DFT results

| Formula | System | Method | Remark | Result |
|---|---|---|---|---|
| fluorinated monoclinic HfO2(-111), with 18.3 F per nm² | surface Hf atom (bonded to 5 F and 2 O, and to N of the adsorbate; 1.1 Å below the adsorbate-free surface's top heavy atom) beside intact adsorbed Zr(NMe2)4, coverage 0.76 per nm² | PBEsol ΔSCF on r2SCAN+rVV10 geometries | its lab check passed, but had no case like this; the surface is metastable, as it has a lower form; its calibration, in a metal, may not carry over; a bond of the surface opens; less sure for a transition metal in a compound | binding energy Eb of the hafnium 4f7/2 level with respect to the vacuum level of the surface without adsorbates (calibrated to one measured line) 24.54 eV |
| (0001)-oriented α-Al₂O₃ with its surface hydroxylated to 15.3 bridging OH per nm² | Hf atom (in a molecule with no bond to the surface; bonded to 4 O) of intact adsorbed Hf(OtBu)4, coverage 0.73 per nm² | HSE06 ΔSCF on r2SCAN+rVV10 geometries | its lab check passed, but had no case like this; its calibration, in a metal, may not carry over; less sure for a transition metal in a compound | binding energy Eb of the hafnium 4f7/2 level with respect to the vacuum level of the surface without adsorbates (calibrated to one measured line) 20.58 eV |
| hydroxylated monoclinic ZrO₂(1̄11) surface (4.5 bridging OH/nm²) | Hf atom (in C4H12HfN2; bonded to 2 N, and to 4 O of the surface) of the adsorbed product of the step O-H* + O-Hf(NMe2)3* → (O)2Hf(NMe2)2* + HNMe2 (earlier: Hf(NMe2)4 binds at O-H and loses NMe2 as HNMe2), coverage 0.75 per nm² | HSE06 ΔSCF on r2SCAN+rVV10 geometries | its lab check passed, but had no case like this; its calibration, in a metal, may not carry over; the product may have lower forms; less sure for a transition metal in a compound | binding energy Eb of the hafnium 4f7/2 level with respect to the vacuum level of the surface without adsorbates (calibrated to one measured line) 19.89 eV |
| surface-hydroxylated anatase TiO₂(001) (4.7 OH_t/nm²) | Hf atom (bonded to 3 N and 5 C) of intact adsorbed HfCp(NMe2)3, coverage 0.78 per nm² | r2SCAN ΔSCF on r2SCAN+rVV10 geometries | its lab check passed, but had no case like this; the real surface's full reconstruction is left out; its calibration, in a metal, may not carry over; at best metastable, as a reacted form is lower; less sure for a transition metal in a compound | binding energy Eb of the hafnium 4f7/2 level with respect to the vacuum level of the surface without adsorbates (calibrated to one measured line) 21.16 eV |
| β-Si3N4(0001) with 6.0 NH2 and 6.0 NH per nm² | Hf atom (in a molecule with no bond to the surface; bonded to 4 N) of intact adsorbed Hf(NEt2)4, coverage 0.67 per nm² | PBEsol ΔSCF on r2SCAN+rVV10 geometries | its lab check passed, but had no case like this; its calibration, in a metal, may not carry over; less sure for a transition metal in a compound | binding energy Eb of the hafnium 4f7/2 level with respect to the vacuum level of the surface without adsorbates (calibrated to one measured line) 19.17 eV |
| clean TiN(100) slab | Hf atom (bonded to 4 N, and to N of the surface) of intact adsorbed Hf(NEtMe)4, coverage 0.56 per nm² | r2SCAN ΔSCF on r2SCAN+rVV10 geometries | its lab check passed, but had no case like this; its calibration, in a metal, may not carry over; less sure for a transition metal in a compound | Hf 4f7/2 core-level binding energy relative to EF (calibrated against one experimental peak) 16.14 eV |
| (110) surface of molybdenum with a 2×1 superstructure of oxygen in threefold hollows at half-monolayer coverage | Hf atom (bonded to 10 C and 2 Cl, and to O of the surface) of intact adsorbed HfCp2Cl2, coverage 0.89 per nm² | PBEsol ΔSCF on r2SCAN+rVV10 geometries | its lab check passed, but had no case like this; its calibration, in a metal, may not carry over; less sure for a transition metal in a compound | Hf 4f7/2 core-level binding energy relative to EF (calibrated against one experimental peak) 16.52 eV |
| θ-TaN(0001), with a full layer of NH in the places of the next N | Hf atom (in C6H18HfN3; bonded to 3 N, and to 3 N of the surface) of the adsorbed product of the step N-H* + Hf(NMe2)4 → N-Hf(NMe2)3* + HNMe2, coverage 1.12 per nm² | RPBE ΔSCF on r2SCAN+rVV10 geometries | its lab check passed, but had no case like this; an idealized termination; the program warned about the relaxation's electronic state; the slab is probably too thin, so it may be 0.4 eV off; its calibration, in a metal, may not carry over; the product may have lower forms; less sure for a transition metal in a compound | Hf 4f7/2 core-level binding energy relative to EF (calibrated against one experimental peak) 14.98 eV |
| diamond(111), with one H on each top C atom | Hf atom (in C6H18HfN3; bonded to 3 N, and to C of the surface) of the adsorbed product of the step C-H* + Hf(NMe2)4 → C-Hf(NMe2)3* + HNMe2, coverage 1.14 per nm² | HSE06 ΔSCF on r2SCAN+rVV10 geometries | its lab check passed, but had no case like this; its calibration, in a metal, may not carry over; the product may have lower forms; less sure, as electrons probably drifted into a level that the hole pulls down; less sure for a transition metal in a compound | binding energy Eb of the hafnium 4f7/2 level with respect to the vacuum level of the surface without adsorbates (calibrated to one measured line) 19.96 eV |